Simulation summary

* gas-phase reaction Ir(MeCp)(C2H4)2 + NH3 → Ir(NH2)(C2H4)2 + MeCpH: transition-state theory on CCSD(T)//PBE0-D3(BJ) (remark: not checked against measurements; the saddle lies below the separated products; the barrier from the reactants' complex may be much higher) log10 of the rate per molecule in s⁻¹ under 100 Pa of the co-reactant (200 °C) -16.2, log10 of the rate per molecule in s⁻¹ under 100 Pa of the co-reactant (300 °C) -13.1, log10 of the rate per molecule in s⁻¹ under 100 Pa of the co-reactant (400 °C) -10.9